DFT results

1. RbNiO$_{2}$(101) surface (space group I$\bar{4}$2d, #122): r2SCAN surface energy 0.58 J/m2
2. SrW$_{5}$Ge$_{3}$ (space group P4/mmm, #123): r2SCAN volume 17.7 Å³/atom
3. Ba$_{2}$Ir$_{2}$S$_{5}$ (space group P2/c, #13): r2SCAN volume 22.9 Å³/atom
4. Lu$_{2}$RuO$_{6}$ (space group P321, #150): r2SCAN net magnetic moment 0.22 μB/atom
5. Ag$_{2}$IrWO$_{6}$ (space group P$\bar{1}$, #2): r2SCAN net magnetic moment 0.00 μB/atom
6. Zr$_{3}$PbC$_{2}$ MAX phase, without spin polarization: r2SCAN volume 16.8 Å³/atom
7. YCr (space group P4/nmm, #129): r2SCAN largest atomic moment 3.10 μB, magnetisation 0.06 T, size of the spin polarisation at Fermi level 38 %
8. Si3O4 (space group P2): r2SCAN net magnetic moment 0.00 μB/atom